Calculated properties

| formula | functional | remark | result |
|---|---|---|---|
| NbIr (101) (P4/mmm) on top of NiS (11-20) (R3m), fit 2 | r2SCAN+rVV10 | - | interfacial work of separation 3.13 J/m^2; minimum interfacial distance 2.39 Å; contact potential difference Φ(NbIr) − Φ(NiS) -1.39 eV |
| BaMoO3 (111) (Pm-3m) on top of Nb3Si2 (111) (P4/mbm), fit 2 | r2SCAN+rVV10 | - | interfacial work of separation 2.95 J/m^2; minimum interfacial distance 2.03 Å; contact potential difference Φ(BaMoO3) − Φ(Nb3Si2) -0.0684 eV |
| Fd-3m LaRu2(111) on P-1 Mg2V2O7(001) | r2SCAN+rVV10 with HSE06 band edges | this method failed a lab check: a barrier's change between two metals on one substrate | φBn 0.389 eV; φBp 3.83 eV |
| Pt (111) (Fm-3m) on top of AlF3 (01-12) (R-3c), fit 4 | r2SCAN+rVV10 | - | minimum interfacial distance 2.36 Å; dipole-induced potential shift at the interface 0.297 eV |
| Nb (110)/rock salt-type TiC (001) interface | r2SCAN+rVV10 | - | interfacial work of separation 3.83 J/m^2; work of adhesion (limited to the metal's work of cohesion) 3.83 J/m^2; wetting angle θ 57.1 degrees; interfacial separation 1.52 Å |
| P63mc CdS(10-10) on P21/m V2O5(001) | r2SCAN+rVV10 with HSE06 band edges | - | valence band discontinuity ΔEv (positive if higher in CdS) 1.97 eV; conduction band discontinuity ΔEc (positive if higher in CdS) 1.33 eV |
| KYS2 (0001) (R-3m) with a Mg (0001) (P6_3/mmc) overlayer | r2SCAN+rVV10 with HSE06 band edges | this method failed a lab check: a barrier's change between two metals on one substrate | φBn 2.91 eV; φBp 0.337 eV |
| amorphous Al0.9Sc0.1O1.5 on GaN | r2SCAN with hybrid band edges | a learned potential made the glass | valence-edge offset (barrier for holes) 1.42 eV |
| NaErS2 (0001) (R-3m)/La2SiO5 (100) (P2_1/c) junction | r2SCAN+rVV10 with HSE06 band edges | 4f levels left out | valence band discontinuity ΔEv (positive if higher in NaErS2) 1.87 eV; conduction band discontinuity ΔEc (positive if higher in NaErS2) -1.24 eV |
| Al3W/a-ZrO2 gate stack | DFT-r2SCAN | a learned potential made the glass | work function of the separated electrode 4.16 eV; ideal work of separation with unrelaxed surfaces 1.98 J/m^2 |
| PtSeS on GeSe | HSE06 with r2SCAN's spin-orbit shift | - | calculated band gap Eg of GeSe 1.82 eV; calculated band gap Eg of PtSeS 2.11 eV |
| 1L-MoSe2/1L-PtSTe | r2SCAN+rVV10 with HSE06 band edges | this method failed a lab check: barrier for holes | valence band discontinuity ΔEv (positive if higher in PtSTe) 0.597 eV |